Relaxed structures from a DFT study of interstitial O near the interface of amorphous Al2O3 on amorphous In3GaZn2O8

They can include metastable forms and reference structures, such as a clean host or a free molecule. Learned potentials proposed many of the starting structures, and made any amorphous part.

A periodic cell (Al52Ga10In30O159Zn20, charge +2), relaxed in r2SCAN:
271
Lattice="11 0 0 0 11 0 0 0 26.1985" pbc="T T T"
O 0.352 10.124 0.204
In 8.278 3.503 0.316
O 7.531 9.456 0.258
In 2.539 3.762 0.612
O 5.567 7.124 0.616
Zn 6.875 0.198 0.819
Zn 3.553 0.369 0.766
Ga 5.734 5.236 1.044
O 9.258 5.165 0.995
In 3.494 7.46 1.095
In 9.401 9.16 1.093
O 5.965 3.182 1.155
O 1.349 7.778 1.179
O 3.856 5.217 1.418
In 0.101 6.083 1.401
Zn 0.053 2.462 1.578
O 9.184 2.27 1.708
O 3.284 9.7 1.725
O 3.3 2.06 1.915
Zn 1.347 9.745 1.948
O 1.052 3.983 2.269
O 9.429 7.512 2.407
O 5.841 0.1 2.467
O 0.864 0.826 2.548
O 8.854 10.567 2.571
Zn 8.467 5.731 2.674
In 5.32 2.127 2.796
O 6.537 5.619 2.759
O 3.97 7.289 3.162
Zn 4.124 5.209 3.399
Ga 10.343 0.129 3.491
Ga 2.338 1.56 3.455
Zn 8.876 2.754 3.52
In 4.305 9.495 3.543
O 0.575 6.535 3.597
O 0.245 9.47 3.624
O 7.168 1.989 3.912
O 9.45 4.524 4.003
Ga 10.199 7.755 4.1
In 7.282 10.712 4.141
O 4.713 3.551 4.227
O 3.559 0.404 4.273
In 0.66 4.461 4.292
Zn 2.321 7.155 4.252
O 6.146 8.95 4.272
In 6.428 6.903 4.528
O 10.057 1.53 4.603
O 2.657 5.317 4.801
O 1.787 2.593 4.884
O 8.547 7.141 5.008
O 2.94 8.75 5.204
Zn 1.18 9.524 5.372
In 6.353 2.884 5.609
O 8.868 10.171 5.555
O 6.872 5.005 5.686
O 10.867 8.111 5.878
Zn 4.355 0.496 6.026
O 6.4 0.532 5.983
In 8.985 5.035 6.033
In 3.204 3.872 6.097
O 5.131 6.89 6.215
O 0.134 4.868 6.298
In 9.204 1.03 6.458
Zn 1.198 1.628 6.511
O 4.555 2.371 6.605
O 8.189 2.963 6.706
In 8.907 8.425 6.822
O 1.081 10.713 6.857
Zn 0.424 6.596 7.043
In 3.891 8.254 7.079
Zn 5.861 5.489 7.277
O 10.619 2.171 7.43
O 9.394 6.454 7.634
O 4.344 10.28 7.568
O 2.155 2.873 7.708
O 1.797 7.797 7.857
O 7.172 8.739 7.922
O 4.184 4.732 8.028
In 6.478 10.766 7.979
Ga 0.939 9.506 8.224
O 8.424 0.567 8.371
In 4.045 2.559 8.666
In 7.814 2.783 8.782
O 6.831 4.832 8.85
O 10.189 9.161 8.775
O 5.993 1.723 8.897
In 0.437 3.136 9.062
Zn 8.609 5.654 9.194
O 4.403 7.988 9.183
O 9.468 3.925 9.649
Zn 2.255 7.527 9.808
In 6.578 8.16 9.837
O 1.852 9.655 9.837
In 3.999 10.063 9.828
O 3.364 1.037 9.886
In 4.782 5.276 9.991
O 0.012 1.292 10.096
In 9.334 0.117 10.191
O 6.114 10.2 10.16
Ga 10.136 8.062 10.316
O 1.865 3.835 10.377
O 8.488 7.207 10.387
Zn 1.639 0.511 10.613
O 0.504 6.908 10.602
O 4.659 3.306 10.678
O 8.013 1.756 10.795
Zn 5.984 1.605 10.877
O 3.18 6.34 11.047
O 6.007 6.52 11.096
O 9.792 9.504 11.484
Ga 3.063 2.914 11.556
In 9.084 3.248 11.715
In 1.379 5.364 11.856
O 3.776 9.524 12.002
O 2.323 1.371 12.243
Zn 7.811 6.569 12.181
In 4.506 7.466 12.284
O 10.863 3.873 12.395
O 7.881 4.68 12.611
O 10.583 0.802 12.73
O 5.427 1.225 12.656
O 6.268 8.528 12.709
Zn 5.553 10.331 12.794
O 2.851 4.151 12.896
O 9.493 1.516 13.254
Ga 9.931 9.078 13.299
O 8.725 7.666 13.526
Ga 1.159 1.451 13.605
O 0.613 8.412 13.741
In 2.506 9.382 13.654
O 0.783 5.667 13.956
O 3.425 7.449 14.002
Al 10.892 4.183 14.12
Ga 5.869 2.072 14.205
O 5.652 3.921 14.19
Al 7.496 4.266 14.298
Zn 3.864 4.604 14.361
O 7.648 2.479 14.588
In 7.11 8.503 14.628
O 1.502 10.958 14.567
O 0.796 2.798 14.746
O 6.324 10.455 14.687
Al 0.689 7.083 14.926
O 9.459 10.025 14.857
O 9.386 4.519 14.963
In 9.037 1.105 15.369
O 7.249 5.74 15.365
O 3.078 9.331 15.73
O 5.173 1.578 15.904
O 10.172 7.259 15.867
Al 3.625 7.599 15.879
O 4.035 5.752 15.95
Al 8.954 5.957 15.954
O 5.599 7.684 15.977
O 1.885 6.846 16.169
Al 6.06 0.066 16.3
O 2.935 3.516 16.283
Al 9.763 8.975 16.313
Al 1.862 10.493 16.298
Al 5.755 5.864 16.436
Al 1.177 2.628 16.545
O 8.065 8.519 16.634
Al 2.312 5.176 16.704
O 10.339 2.052 16.757
O 7.727 0.399 16.857
O 2.017 1.128 16.89
O 0.294 9.711 16.934
Al 4.484 2.876 16.956
O 0.573 4.31 17.028
O 5.714 4.172 17.228
O 5.454 9.847 17.417
Al 9.748 3.58 17.471
O 8.851 5.144 17.519
Al 6.529 8.299 17.511
O 8.011 2.872 17.89
O 3.81 7.734 17.874
O 6.609 6.416 17.99
Al 7.236 4.449 18.139
O 2.569 10.244 18.212
Al 7.851 1.223 18.414
Al 4.059 9.383 18.375
O 4.16 2.028 18.451
O 2.486 5.301 18.453
Al 2.497 1.123 18.723
Al 0.804 9.619 18.682
O 1.38 2.579 18.791
Al 2.671 6.955 18.966
Al 1.073 4.37 19.132
O 6.412 0.598 19.223
O 1.289 7.996 19.174
O 10.162 3.503 19.253
O 6.802 8.567 19.266
O 10.12 9.101 19.287
O 9.287 0.878 19.398
O 10.998 5.751 19.508
O 0.769 0.216 19.56
Al 10.847 1.846 19.556
Al 7.182 6.835 19.712
O 7.476 4.751 19.895
Al 10.631 7.45 19.933
Al 5.009 1.549 19.97
Al 9.39 5.052 20.042
O 8.89 6.828 20.078
O 4.494 9.365 20.162
Al 6.337 10 20.334
Al 9.433 10.347 20.293
O 3.31 0.879 20.409
O 3.406 6.784 20.55
O 5.859 2.85 20.947
O 1.822 4.302 20.897
O 5.897 6.408 20.878
O 7.932 10.219 21.115
O 0.406 1.91 21.287
Al 6.081 4.657 21.315
Al 4.788 7.774 21.308
O 5.508 0.371 21.435
Al 0.918 0.196 21.476
Al 3.748 10.48 21.514
Al 2.922 5.494 21.636
O 0.127 7.43 21.649
O 2.036 9.828 21.56
O 9.753 4.67 21.739
O 10.383 10.399 21.754
O 6.135 8.783 21.981
Al 1.363 3.088 22.098
O 4.334 4.575 22.204
Al 6.41 1.707 22.269
Al 1.682 8.169 22.414
Al 0.116 5.756 22.582
O 3.599 8.289 22.593
O 8.102 2.163 22.686
Al 7.538 9.514 22.683
O 7.136 4.794 22.819
O 1.889 6.324 22.793
Al 8.695 3.892 22.922
O 2.759 2.394 22.982
O 0.675 4.067 23.328
O 3.924 10.89 23.34
O 0.971 0.426 23.452
Al 4.111 3.401 23.518
O 8.975 8.864 23.49
Al 10.438 9.989 23.453
O 7.011 10.998 23.646
O 5.552 2.37 23.69
Al 2.607 0.873 23.898
O 0.73 8.807 23.882
O 10.075 5.946 23.988
O 4.997 6.418 24.063
Al 8.344 1.249 24.238
Al 6.539 5.727 24.23
Al 4.115 7.874 24.214
Al 5.355 10.753 24.38
Al 9.274 7.377 24.486
O 9.775 0.286 24.581
O 9.268 3.468 24.563
O 7.56 7.07 24.842
O 5.357 9.052 24.832
Al 10.965 4.053 24.924
O 3.984 3.393 25.295
Al 0.46 0.694 25.359
O 2.795 8.038 25.351
O 2.285 0.745 25.582
Al 5.65 2.579 25.603
O 6.56 4.568 25.568
Al 1.007 8.444 25.647
O 7.417 1.749 25.665
O 5.145 0.744 25.844
O 0.345 2.437 25.819
Al 6.539 8.17 25.825
O 10.244 7.827 25.88
O 1.029 5.022 25.98

A periodic cell (Al52Ga10In30O159Zn20, charge +2), relaxed in HSE06:
271
Lattice="11 0 0 0 11 0 0 0 26.1985" pbc="T T T"
O 0.3 10.065 0.223
O 7.535 9.464 0.272
In 8.232 3.475 0.454
O 5.535 7.191 0.635
In 2.588 3.757 0.689
Zn 6.88 0.208 0.806
Zn 3.568 0.347 0.766
O 9.256 5.124 1.031
Ga 5.75 5.312 1.058
In 3.464 7.47 1.094
O 1.317 7.715 1.135
In 9.381 9.101 1.107
O 6.006 3.163 1.172
O 3.886 5.218 1.439
In 0.1 6.015 1.403
Zn 0.068 2.396 1.63
O 3.275 9.679 1.745
O 9.2 2.216 1.761
O 3.317 2.022 1.941
Zn 1.339 9.713 1.942
O 1.08 3.936 2.289
O 9.496 7.461 2.388
O 5.867 0.099 2.469
O 0.885 0.788 2.621
Zn 8.491 5.7 2.722
O 8.891 10.472 2.665
In 5.363 2.103 2.809
O 6.546 5.66 2.774
O 3.97 7.278 3.142
Zn 4.183 5.174 3.43
Ga 2.381 1.518 3.501
In 4.34 9.468 3.536
Ga 10.365 0.085 3.564
Zn 8.93 2.66 3.599
O 0.624 6.477 3.594
O 0.276 9.421 3.622
O 7.188 1.932 3.966
O 9.487 4.467 4.018
Ga 10.256 7.708 4.087
O 4.748 3.491 4.237
In 7.317 10.703 4.205
O 3.6 0.361 4.311
In 0.696 4.428 4.312
Zn 2.379 7.099 4.279
O 6.183 8.956 4.253
In 6.48 6.923 4.573
O 10.078 1.445 4.733
O 2.704 5.265 4.839
O 1.807 2.554 4.924
O 8.587 7.126 4.975
O 3.038 8.7 5.216
Zn 1.268 9.461 5.31
In 6.377 2.836 5.643
O 6.903 4.937 5.685
O 8.865 10.177 5.69
O 10.927 8.059 5.85
In 8.998 4.976 6.016
Zn 4.392 0.479 6.072
O 6.432 0.521 6.08
In 3.195 3.823 6.147
O 0.141 4.77 6.319
O 5.258 6.956 6.279
Zn 1.211 1.556 6.548
In 9.229 0.983 6.642
O 4.571 2.361 6.657
O 8.218 2.893 6.789
In 8.961 8.394 6.833
O 1.313 10.616 6.804
Zn 0.434 6.53 7.009
In 3.962 8.282 7.098
Zn 5.874 5.437 7.263
O 9.362 6.401 7.558
O 4.374 10.333 7.689
O 10.741 1.732 7.769
O 2.155 2.851 7.777
O 1.884 7.683 7.809
O 7.211 8.796 7.926
O 4.198 4.697 8.053
Ga 0.993 9.37 8.083
In 6.528 10.803 8.084
O 10.296 8.933 8.594
O 8.421 0.625 8.693
In 4.019 2.543 8.711
In 7.761 2.799 8.832
O 6.848 4.8 8.906
O 5.929 1.71 9.014
In 0.412 3.102 9.083
Zn 8.566 5.743 9.145
O 4.364 8.028 9.201
O 9.505 4.013 9.605
Zn 2.301 7.428 9.743
O 1.884 9.669 9.71
In 6.558 8.171 9.757
In 3.99 10.124 9.876
In 4.827 5.271 9.963
O 3.192 1.194 10.215
Ga 10.194 8.097 10.268
O 6.082 10.162 10.255
Zn 1.434 0.353 10.435
O 8.518 7.271 10.376
O 1.715 3.782 10.506
O 0.552 6.909 10.612
In 9.18 0.395 10.678
O 4.602 3.356 10.723
O 10.988 1.493 10.752
Zn 5.94 1.822 11.002
O 7.922 2.111 10.967
O 3.21 6.266 11.047
O 6.003 6.583 11.001
O 9.96 9.579 11.365
Ga 2.992 2.805 11.524
In 8.931 3.783 11.613
In 1.432 5.371 11.896
O 3.773 9.509 11.986
Zn 7.786 6.931 12.235
In 4.523 7.441 12.233
O 1.966 1.289 12.574
O 10.681 3.631 12.601
O 5.394 1.194 12.697
O 7.801 5.021 12.693
Ga 0.111 1.799 12.799
O 6.252 8.431 12.802
Zn 5.583 10.284 12.755
O 2.756 3.981 12.933
O 9.751 0.557 13.008
Ga 9.954 9.492 13.303
O 8.778 8.029 13.498
In 2.493 9.264 13.593
O 0.579 5.713 13.778
O 0.559 8.544 13.789
O 2.48 1.012 13.875
O 3.429 7.413 13.928
Ga 6.018 1.988 14.217
O 5.737 3.832 14.21
Al 7.523 4.309 14.312
O 1.582 0.032 14.361
O 7.827 2.458 14.375
Al 10.921 4.173 14.424
Zn 3.898 4.319 14.373
O 0.297 2.384 14.612
In 7.155 8.55 14.695
O 6.373 10.483 14.668
Al 0.589 7.099 14.841
O 9.291 4.554 14.986
O 9.524 10.061 15.071
In 9.199 1.111 15.233
O 7.22 5.757 15.415
O 3.086 9.337 15.645
Al 3.6 7.575 15.804
O 5.283 1.57 15.92
O 4.021 5.737 15.871
O 10.141 7.22 15.898
Al 8.909 5.944 16.03
O 1.871 6.848 16.006
O 5.585 7.681 15.981
O 3.03 3.443 16.13
O 0.707 4.329 16.165
Al 6.136 0.052 16.306
Al 1.065 2.539 16.29
Al 1.924 10.45 16.343
Al 5.71 5.869 16.42
Al 9.785 8.936 16.398
Al 2.32 5.141 16.507
O 8.068 8.474 16.697
O 7.785 0.456 16.81
O 1.946 1.124 16.831
O 10.286 2.097 16.863
Al 4.514 2.843 16.926
O 0.375 9.659 16.929
O 5.656 4.195 17.234
O 5.469 9.827 17.391
Al 6.508 8.265 17.523
Al 9.459 3.432 17.586
O 8.803 5.082 17.573
O 3.759 7.723 17.828
O 7.823 2.859 18.007
O 6.566 6.391 18.015
Al 7.116 4.498 18.202
O 2.605 10.27 18.16
O 2.329 5.276 18.293
Al 4.068 9.362 18.347
Al 7.812 1.167 18.408
O 4.144 2.036 18.433
Al 2.477 1.178 18.687
O 1.353 2.657 18.732
Al 0.83 9.624 18.68
Al 2.627 6.907 18.9
O 6.368 0.564 19.192
O 10.13 3.504 19.233
O 1.289 7.995 19.161
O 10.131 9.116 19.247
Al 1.122 4.369 19.283
O 6.741 8.54 19.277
O 9.281 0.876 19.369
O 0.796 0.247 19.503
Al 10.845 1.85 19.503
O 0.006 5.738 19.48
Al 7.158 6.827 19.747
O 7.442 4.796 19.935
Al 10.632 7.452 19.914
Al 5.003 1.569 19.977
Al 9.374 5.07 19.998
O 8.889 6.839 20.01
O 4.449 9.369 20.138
Al 6.299 9.999 20.326
Al 9.42 10.347 20.265
O 3.278 0.92 20.388
O 3.377 6.726 20.491
O 5.87 6.417 20.918
O 5.85 2.861 20.978
O 1.852 4.3 20.952
O 7.913 10.217 21.068
O 0.431 1.93 21.233
Al 4.749 7.787 21.273
O 5.485 0.399 21.398
Al 6.072 4.662 21.382
Al 0.923 0.216 21.457
O 2.033 9.836 21.533
Al 3.736 10.526 21.472
O 0.092 7.451 21.628
O 9.786 4.667 21.662
Al 2.917 5.532 21.699
O 10.38 10.423 21.711
O 6.084 8.832 21.952
Al 1.329 3.086 22.141
Al 6.454 1.698 22.321
O 4.319 4.598 22.265
Al 1.635 8.174 22.399
Al 0.043 5.778 22.558
O 3.551 8.218 22.569
O 8.114 2.314 22.703
Al 7.482 9.591 22.662
O 1.809 6.315 22.812
O 7.127 4.869 22.872
O 2.725 2.426 23.045
Al 8.767 4.117 23.013
O 3.914 10.901 23.294
O 0.969 0.452 23.401
O 0.576 4.051 23.353
Al 10.383 10.008 23.412
O 6.961 0.097 23.55
O 8.914 8.911 23.457
Al 4.103 3.407 23.562
O 5.538 2.386 23.712
O 9.751 5.902 23.789
Al 2.597 0.855 23.885
O 0.685 8.835 23.859
O 4.942 6.435 24.137
Al 4.087 7.909 24.211
Al 8.516 1.537 24.27
Al 6.493 5.77 24.279
Al 5.354 10.808 24.337
Al 9.183 7.401 24.429
O 9.787 0.324 24.547
O 9.297 3.355 24.621
O 7.493 7.133 24.849
O 5.338 9.102 24.801
Al 0.032 3.821 24.995
O 3.984 3.376 25.341
O 2.764 8.067 25.343
Al 0.472 0.588 25.359
O 2.288 0.589 25.552
Al 5.658 2.567 25.62
O 6.57 4.628 25.628
Al 0.964 8.418 25.623
O 7.428 1.775 25.663
O 5.149 0.747 25.836
O 10.209 7.787 25.798
Al 6.494 8.228 25.828
O 0.393 2.296 25.867
O 1.005 4.907 25.993

A periodic cell (Al52Ga10In30O159Zn20, charge +2), relaxed in HSE06:
271
Lattice="11 0 0 0 11 0 0 0 26.1985" pbc="T T T"
O 0.311 10.068 0.217
O 7.546 9.468 0.266
In 8.243 3.478 0.447
O 5.545 7.193 0.63
In 2.598 3.76 0.684
Zn 6.891 0.212 0.801
Zn 3.578 0.351 0.76
O 9.266 5.127 1.025
Ga 5.76 5.314 1.052
In 3.474 7.473 1.088
O 1.327 7.718 1.129
In 9.392 9.104 1.102
O 6.016 3.167 1.167
O 3.896 5.221 1.434
In 0.11 6.019 1.397
Zn 0.078 2.398 1.624
O 3.285 9.682 1.739
O 9.21 2.219 1.755
O 3.328 2.025 1.935
Zn 1.35 9.716 1.936
O 1.09 3.938 2.284
O 9.506 7.464 2.382
O 5.878 0.102 2.463
O 0.895 0.791 2.615
Zn 8.501 5.703 2.716
O 8.902 10.475 2.659
In 5.373 2.106 2.803
O 6.556 5.663 2.768
O 3.981 7.282 3.136
Zn 4.194 5.176 3.424
Ga 2.391 1.521 3.494
In 4.35 9.471 3.53
Ga 10.376 0.088 3.559
Zn 8.941 2.664 3.593
O 0.635 6.48 3.588
O 0.286 9.424 3.616
O 7.199 1.935 3.96
O 9.497 4.471 4.012
Ga 10.266 7.711 4.081
O 4.759 3.494 4.232
O 6.193 8.96 4.249
In 7.328 10.706 4.198
O 3.611 0.364 4.304
In 0.706 4.431 4.305
Zn 2.389 7.102 4.272
In 6.49 6.926 4.566
O 10.089 1.449 4.727
O 2.715 5.269 4.833
O 1.817 2.557 4.918
O 8.598 7.129 4.969
O 3.048 8.703 5.209
Zn 1.279 9.464 5.303
In 6.388 2.84 5.636
O 6.913 4.94 5.679
O 8.876 10.18 5.683
O 10.938 8.062 5.844
In 9.009 4.981 6.009
Zn 4.403 0.482 6.065
O 6.443 0.525 6.074
In 3.206 3.825 6.14
O 0.151 4.773 6.313
O 5.27 6.96 6.274
Zn 1.22 1.559 6.541
In 9.238 0.987 6.635
O 4.582 2.363 6.651
O 8.228 2.897 6.783
In 8.971 8.397 6.826
O 1.323 10.619 6.797
Zn 0.445 6.534 7.002
In 3.972 8.286 7.091
Zn 5.885 5.44 7.257
O 9.373 6.404 7.552
O 4.385 10.336 7.683
O 10.751 1.735 7.763
O 2.165 2.854 7.771
O 1.894 7.686 7.802
O 7.222 8.799 7.919
O 4.208 4.699 8.047
Ga 1.004 9.373 8.076
In 6.538 10.806 8.078
O 10.306 8.937 8.588
O 8.431 0.628 8.687
In 4.03 2.546 8.704
In 7.771 2.802 8.826
O 6.857 4.803 8.901
O 5.94 1.713 9.009
In 0.422 3.106 9.075
Zn 8.577 5.746 9.139
O 4.374 8.031 9.195
O 9.515 4.016 9.598
Zn 2.312 7.432 9.737
In 6.568 8.173 9.749
O 1.894 9.673 9.703
In 4 10.127 9.869
In 4.836 5.275 9.957
O 3.202 1.197 10.209
O 6.093 10.164 10.249
Ga 10.204 8.101 10.261
Zn 1.443 0.356 10.427
O 8.528 7.274 10.369
O 1.725 3.785 10.5
O 0.562 6.912 10.605
In 9.19 0.397 10.67
O 10.998 1.497 10.745
O 4.612 3.36 10.717
Zn 5.95 1.826 10.996
O 7.932 2.114 10.961
O 3.219 6.27 11.042
O 6.012 6.586 10.994
O 9.97 9.582 11.358
Ga 3.002 2.809 11.518
In 8.941 3.786 11.607
In 1.442 5.375 11.89
O 3.784 9.513 11.979
Zn 7.797 6.935 12.228
In 4.533 7.445 12.226
O 1.976 1.294 12.567
O 10.691 3.633 12.595
O 5.405 1.197 12.692
O 7.812 5.025 12.686
Ga 0.121 1.801 12.791
O 6.263 8.434 12.796
Zn 5.594 10.288 12.75
O 2.766 3.985 12.927
O 9.761 0.559 13.001
Ga 9.964 9.496 13.297
O 8.788 8.033 13.492
In 2.503 9.268 13.587
O 0.588 5.716 13.771
O 0.569 8.548 13.782
O 2.49 1.016 13.867
O 3.44 7.417 13.923
Ga 6.028 1.992 14.211
O 5.748 3.837 14.204
Al 7.534 4.313 14.305
O 1.593 0.036 14.354
O 7.838 2.462 14.369
Al 10.931 4.175 14.418
Zn 3.909 4.323 14.367
O 0.303 2.384 14.606
In 7.165 8.552 14.689
O 6.383 10.485 14.663
Al 0.598 7.102 14.834
O 9.301 4.558 14.979
O 9.536 10.065 15.066
In 9.211 1.116 15.228
O 7.231 5.761 15.409
O 3.096 9.341 15.639
Al 3.61 7.579 15.798
O 5.294 1.574 15.914
O 4.031 5.74 15.865
O 10.151 7.224 15.892
Al 8.92 5.947 16.025
O 1.881 6.851 15.999
O 5.595 7.684 15.976
O 3.041 3.446 16.125
O 0.718 4.332 16.157
Al 6.147 0.055 16.299
Al 1.074 2.542 16.284
Al 1.934 10.453 16.339
Al 5.721 5.872 16.414
Al 9.795 8.94 16.392
Al 2.33 5.144 16.501
O 8.078 8.478 16.692
O 7.795 0.459 16.804
O 1.955 1.127 16.826
O 10.296 2.101 16.859
Al 4.524 2.846 16.92
O 0.386 9.662 16.924
O 5.667 4.198 17.228
O 5.479 9.83 17.386
Al 6.518 8.269 17.518
Al 9.467 3.435 17.583
O 8.813 5.084 17.567
O 3.768 7.727 17.823
O 7.832 2.861 18.003
O 6.576 6.395 18.01
Al 7.126 4.501 18.197
O 2.615 10.274 18.155
O 2.34 5.28 18.287
Al 4.078 9.366 18.342
Al 7.822 1.169 18.403
O 4.154 2.039 18.427
Al 2.487 1.182 18.682
O 1.363 2.66 18.728
Al 0.839 9.627 18.676
Al 2.637 6.911 18.895
O 6.378 0.566 19.187
O 10.138 3.507 19.229
O 1.299 7.998 19.156
O 10.141 9.119 19.242
Al 1.135 4.372 19.278
O 6.752 8.543 19.272
O 9.291 0.878 19.364
O 0.806 0.25 19.499
Al 10.855 1.854 19.499
O 0.017 5.74 19.475
Al 7.168 6.83 19.742
O 7.452 4.799 19.93
Al 10.642 7.455 19.909
Al 5.014 1.572 19.972
Al 9.384 5.072 19.994
O 8.899 6.841 20.004
O 4.46 9.372 20.133
Al 6.309 10.003 20.322
Al 9.43 10.35 20.26
O 3.289 0.924 20.382
O 3.387 6.729 20.486
O 1.863 4.303 20.947
O 5.88 6.421 20.913
O 5.86 2.864 20.972
O 7.923 10.22 21.063
O 0.441 1.933 21.229
Al 4.759 7.791 21.268
O 5.495 0.403 21.394
Al 6.082 4.665 21.377
Al 0.933 0.219 21.453
O 2.043 9.84 21.528
Al 3.746 10.53 21.468
O 0.102 7.454 21.623
O 9.796 4.67 21.658
Al 2.927 5.535 21.695
O 10.39 10.426 21.707
O 6.095 8.835 21.947
Al 1.34 3.089 22.136
Al 6.463 1.702 22.315
O 4.329 4.601 22.26
Al 1.645 8.177 22.394
Al 0.053 5.782 22.554
O 3.561 8.222 22.564
O 8.124 2.317 22.697
Al 7.493 9.594 22.658
O 1.82 6.319 22.808
O 7.138 4.872 22.866
O 2.735 2.429 23.04
Al 8.777 4.119 23.008
O 0.587 4.055 23.348
O 3.924 10.904 23.288
O 0.979 0.454 23.396
Al 10.393 10.011 23.408
O 6.973 0.101 23.546
O 8.924 8.914 23.452
Al 4.113 3.41 23.557
O 5.548 2.389 23.706
O 9.762 5.906 23.785
Al 2.607 0.858 23.881
O 0.696 8.838 23.854
O 4.952 6.438 24.13
Al 4.097 7.913 24.206
Al 8.524 1.537 24.264
Al 6.503 5.773 24.273
Al 5.365 10.812 24.332
Al 9.193 7.405 24.425
O 9.797 0.327 24.541
O 9.307 3.358 24.615
O 7.503 7.136 24.845
O 5.349 9.106 24.796
Al 0.042 3.825 24.99
O 3.994 3.38 25.335
O 2.775 8.07 25.337
Al 0.482 0.592 25.354
O 2.298 0.592 25.547
Al 5.668 2.572 25.615
O 6.58 4.63 25.622
Al 0.974 8.421 25.618
O 7.438 1.778 25.658
O 5.159 0.751 25.831
O 10.219 7.791 25.794
Al 6.504 8.231 25.823
O 0.403 2.299 25.861
O 1.016 4.91 25.988
